{"formula": "N on O's site with added F near the interface of amorphous HfO2 on amorphous In2O3", "case": "5.5 Å into the amorphous In2O3 from interface 1", "xc": "HISS", "remark": "one site in one model; one charge is only metastable; the glass itself may hold the carrier; includes a wider rearrangement of the stack; an unsure charge correction; the same calculation in HSE06 missed its lab check", "transition level above valence band of amorphous In2O3 (+4/+3) [eV]": 3.36}